DFT results

At the r²SCAN level, Ag2AuZn in I4/mmm shows a resistivity–mean free path product along the worst axis of 11.2 ×10⁻¹⁶ Ω m². According to r²SCAN, Ga6PaPu in P-6m2 has a resistivity–mean free path product along the worst axis of 32.9 ×10⁻¹⁶ Ω m² and a spin polarisation of the current of -32 %.